Calculated properties

In experiments on Nb2C (P-3m1), a = 3.128, c = 4.974 Å (Mo2C type, pseudohexagonal) and the density is 7.85 g/cm³ (Mo2C type, x-ray). When Nb2C (P-3m1) is calculated with DFT-PBE, the lattice constant a is 3.135 Å, the lattice constant c is 4.986 Å, the density is 7.738 g/cm³, the mean distance to the nearest neighbour is 2.197 Å and the shortest distance between two atoms is 2.197 Å. When a F_O center (site 1 of 4) in SrPbGeO₄ (P2₁2₁2₁, no. 19) (1/16 substitution) is calculated with DFT-PBE, the lattice constant a is 6.131 Å, the lattice constant b is 7.347 Å, the lattice constant c is 10.27 Å, the mean distance from the doped site to its nearest neighbour is 2.335 Å and the change in volume per atom is 1.568 %. We ran DFT-PBEsol on the lead zirconium titanium oxide Pb₃Zr₂TiO₉ (Pm, no. 6) and found that its lattice constant a is 4.212 Å, its lattice constant b is 4.055 Å, its lattice constant c is 12.18 Å and its β of the conventional cell is 91.12 °. We ran DFT-PBEsol on intermetallic CoAg (P4/nmm, no. 129) and found that its lattice constant a is 2.721 Å, its lattice constant c is 7.374 Å, its density is 10.14 g/cm³, its mean distance to the nearest neighbour is 2.531 Å and its shortest distance between two atoms is 2.340 Å. When Hf3S5Se (P3m1) is calculated with r2SCAN+D3(BJ), the lattice constant a is 3.640 Å and the lattice constant c is 17.77 Å. We ran DFT-PBEsol on Ba₂SbVO₆ (Pm, no. 6) and found that its lattice constant a is 3.992 Å, its lattice constant b is 6.310 Å, its lattice constant c is 7.203 Å, its density is 5.168 g/cm³, its mean distance to the nearest neighbour is 1.999 Å and its β of the conventional cell is 105.8 °. We ran DFT-PBEsol on a Zr_Y center in Y₂ZnSe₄ spinel (doped with 12.5% zirconium) and found that its lattice constant a is 11.28 Å, its mean distance from the doped site to its 6 nearest neighbours is 2.706 Å and its change in volume per atom is -1.586 %. We ran DFT-PBEsol on Mg substituting for Si (site 2 of 4) in GeSi4 (C2/m) (1 in 24) and found that its lattice constant a is 6.719 Å, its lattice constant b is 3.883 Å, its lattice constant c is 16.22 Å, its mean distance from the doped site to its 4 nearest neighbours is 2.555 Å and its change in volume per atom is 1.521 %. We ran DFT-PBE on Cd₄Se₃S (P4̄3m, no. 215) and found that its lattice constant a is 6.136 Å. We ran rev-vdW-DF2 on a Sb_Se center in WMoSeTe₃ (P3m1, no. 156) (1/4 substitution) and found that its lattice constant a is 3.501 Å, its lattice constant c is 13.67 Å, its mean distance from the doped site to its 3 nearest neighbours is 2.739 Å and its change in volume per atom is 0.365 %. We ran DFT-PBE on a B_Si center (site 2 of 7) in Ge₃Si₇ (Cm, no. 8) (1/21 substitution) and found that its lattice constant a is 6.751 Å, its lattice constant b is 3.900 Å, its lattice constant c is 15.97 Å, its mean distance from the doped site to its 4 nearest neighbours is 2.122 Å and its change in volume per atom is -2.894 %. We ran DFT-PBEsol on a Ga_Ir center in rutile-type IrO₂ (+0.75% equibiaxial strain parallel to (001), Ga doping level 12.5%) and found that its lattice constant a is 4.518 Å, its lattice constant c is 3.130 Å, its mean distance from the doped site to its 6 nearest neighbours is 1.977 Å and its change in volume per atom is -0.596 %. We ran DFT-PBEsol on RuCuAl2 (Amm2) and found that its lattice constant a is 3.027 Å, its lattice constant b is 5.953 Å and its lattice constant c is 17.42 Å. We ran DFT-PBEsol on P substituting for C in rock-salt TiC (Fm-3m) (1 in 16) and found that its lattice constant a is 4.343 Å, its mean distance from the doped site to its 6 nearest neighbours is 2.293 Å and its change in volume per atom is 3.087 %. When MgHg₂S₂Se (P3m1, no. 156) is calculated with DFT-PBE, the lattice constant a is 4.253 Å, the lattice constant c is 10.31 Å, the density is 5.849 g/cm³, the mean distance to the nearest neighbour is 2.550 Å and the shortest distance between two atoms is 2.464 Å. When Ga2AlAs3 (Cmc21) is calculated with DFT-r2SCAN, the lattice constant a is 3.999 Å, the lattice constant b is 20.76 Å, the lattice constant c is 6.589 Å, the density is 4.750 g/cm³, the mean distance to the nearest neighbour is 2.451 Å and the shortest distance between two atoms is 2.449 Å. When an In_Si center in Hf₂SnSiO₈ (I4̄m2, no. 119) (1/4 substitution) is calculated with DFT-PBEsol, the lattice constant a is 6.683 Å, the lattice constant c is 6.507 Å, the mean distance from the doped site to its 4 nearest neighbours is 2.000 Å and the change in volume per atom is 2.368 %. We ran DFT-PBE on a 2D sheet of bismuth molybdenum nitride BiMoN₃ and found that its lattice constant a is 3.996 Å and its height between the outermost atoms is 3.489 Å. In the lab, BN (P-6m2) shows a = 2.504, c = 6.674 Å (α-BN, graphite type). In the lab, BN (amorphous) shows a density of 2.28 g/cm³ (296 K). We ran r2SCAN+rVV10 on BN (P6̄m2, no. 187) and found that its lattice constant a is 2.502 Å, its lattice constant c is 6.449 Å, its density is 2.357 g/cm³, its mean distance to the nearest neighbour is 1.445 Å and its mean spacing of the layers is 3.225 Å. When a Ga_Si center (site 1 of 2) in SnGe₂Si₃N₈ (C2, no. 5) (1/6 substitution) is calculated with DFT-PBEsol, the lattice constant a is 9.574 Å, the lattice constant b is 6.827 Å, the lattice constant c is 6.755 Å, the mean distance from the doped site to its 4 nearest neighbours is 1.908 Å and the change in volume per atom is 2.134 %. We ran DFT (LDA) on a B_C center in TaNb₂CN₂ (C2, no. 5) (biaxially strained by +2.4% in the ordered crystal's own (100) plane, 1 out of 4) and found that its lattice constant a is 6.331 Å, its lattice constant b is 5.227 Å, its lattice constant c is 4.193 Å, its mean distance from the doped site to its 6 nearest neighbours is 2.259 Å and its change in volume per atom is 0.311 %. We ran DFT-PBE on Zn₅S₃SeTe (Imm2, no. 44) and found that its lattice constant a is 4.006 Å, its lattice constant b is 4.006 Å, its lattice constant c is 28.13 Å, its density is 4.631 g/cm³, its mean distance to the nearest neighbour is 2.420 Å and its shortest distance between two atoms is 2.386 Å. We ran DFT-PBE on a Cd_Na center (14-fold site) in alpha-NaHg (doped with 25% cadmium) and found that its lattice constant a is 6.988 Å, its lattice constant b is 10.98 Å, its lattice constant c is 5.333 Å and its mean distance from the doped site to its 14 nearest neighbours is 3.441 Å. We ran r2SCAN+rVV10 on a Se_S center (site 2 of 4) in niobium tungsten tin sulfide NbW₂SnS₈ (P6̄m2, no. 187) (1/24 substitution) and found that its lattice constant a is 3.317 Å, its lattice constant c is 24.72 Å, its mean distance from the doped site to its 3 nearest neighbours is 2.594 Å and its change in volume per atom is 0.648 %.